Calculated properties

compound  space group  system  method  ionization energy [eV]  experimental value
MgCdZnO3  P3m1  (11-20) facet, 10.0 Å slab  GGA-PBEsol  5.64  -
Ti2CO2  I-4m2  ultrathin sheet, 3 monolayers  optB88-vdW  6.95  -
PtS2  P-3m1  ultrathin sheet, 3 monolayers  optB88-vdW  5.97  -
WS2  -  neutral vacant tungsten site in a sheet, 36-atom supercell  DFT-LDA  5.79  -
SrCaSi  Pnma  (010) surface, 4.9 Å film  GGA-PBE  0.59  -
YSc3InN5  I4mm  (110) facet, 6.9 Å slab  r2SCAN meta-GGA  3.60  -
ordered In0.5Al0.5N  Pna2_1  (100) facet, 5.7 Å slab  GGA-PBEsol  5.48  -
MgCdZnTe3  P6_3mc  (10-10) facet, 7.7 Å slab  revPBE  5.26  -
cubic GaN  -  (110) facet, 8.0 Å slab  GGA-PBE  5.72  GaN (P63mc): ionisation energy 7.5 eV (p-type; sum of electron affinity and band gap)
chalcopyrite CuAlSe2  I-42d  (110) facet, 3.9 Å slab  GGA-PBEsol  5.86  -
In2Ga2As3Sb  R3m  (11-20) facet, 10.6 Å slab  DFT-LDA  4.88  -
Ga2AlN3  P3m1  (11-20) facet, 4.7 Å slab  GGA-PBEsol  5.48  -